According to DFT-r2SCAN, orthorhombic AgRhF4 (#65) has a density of 5.39 g/cm³, an energy above competing phases of 54 meV/atom and a cohesive energy of 3.53 eV/atom.
At the DFT-r2SCAN level, rhombohedral LiLa2AuO6 (#148) shows a density of 7.78 g/cm³, an energy above competing phases of 17 meV/atom and a cohesive energy of 5.28 eV/atom.
At the r2SCAN+U level, orthorhombic K4MgCr2F11 (#51) shows a density of 3.08 g/cm³ and an energy above competing phases of 35 meV/atom.
According to DFT-r2SCAN, Mg2Ni5In3 (R-3m) has a density of 7.87 g/cm³, an energy above competing phases of 28 meV/atom, a cohesive energy of 3.56 eV/atom and a states at Fermi level of 0.55 per eV per atom.
At the DFT-r2SCAN level, Cr2S2Cl (Pnma) shows a density of 3.58 g/cm³, an energy above competing phases of 37 meV/atom, a cohesive energy of 3.93 eV/atom and a states at Fermi level of 0.49 per eV per atom.
At the r2SCAN+U+rVV10 level, rhodochrosite (MnCO3) (R-3c) shows a density of 3.74 g/cm³ and an energy above competing phases of -173 meV/atom. As measured, it has a density of 3.6992 g/cm³ (rhodochrosite, 299 K, X-ray).
At the DFT-PBE level, monoclinic Li5IO6 (#12) shows a density of 3.83 g/cm³, an energy above competing phases of -211 meV/atom and a cohesive energy of 3.87 eV/atom.
According to DFT-PBE, CsCl-type TlI (#221) has a density of 6.99 g/cm³ and a cohesive energy of 2.29 eV/atom. Experimentally, TlI (Pm-3m) has a density of 7.45 g/cm³ (cubic, calculated from unit cell) and a cohesive energy of 98.9 kcal/mol (CsCl type).
According to r2SCAN+rVV10, orthorhombic Ag2MnTe2 (#72) has a density of 7.49 g/cm³, an energy above competing phases of 36 meV/atom, a cohesive energy of 3.20 eV/atom and a states at Fermi level of 0.07 per eV per atom.
At the DFT-r2SCAN level, boehmite (AlO(OH)) (#36) shows a density of 3.11 g/cm³, an energy above competing phases of 6 meV/atom and a cohesive energy of 5.39 eV/atom. In the lab, AlO(OH) (diaspore, Pnma) shows a density of 3.39 g/cm³.
According to r2SCAN+rVV10, monoclinic NbSeI3 (#15) has a density of 5.43 g/cm³, an energy above competing phases of 2 meV/atom and a cohesive energy of 3.40 eV/atom.
According to r2SCAN+rVV10, PtTeS (P63/mmc) has a density of 7.73 g/cm³, an energy above competing phases of 141 meV/atom and a cohesive energy of 4.19 eV/atom.
At the DFT-r2SCAN level, rhombohedral Li3AgC4 (#155) shows a density of 2.77 g/cm³, an energy above competing phases of 319 meV/atom and a cohesive energy of 4.53 eV/atom.
According to r2SCAN+rVV10, rhombohedral Pb2LuNbO6 (#146) has a density of 9.14 g/cm³, an energy above competing phases of 26 meV/atom and a cohesive energy of 6.04 eV/atom.
At the r2SCAN+rVV10 level, KTiSb (P4/nmm) shows a density of 3.95 g/cm³, a cohesive energy of 3.40 eV/atom and a states at Fermi level of 0.082 per eV per atom.
According to DFT-r2SCAN, cubic LiFeAlSi (#216) has a density of 4.10 g/cm³, an energy above competing phases of 146 meV/atom, a cohesive energy of 3.76 eV/atom and a states at Fermi level of 0.57 per eV per atom.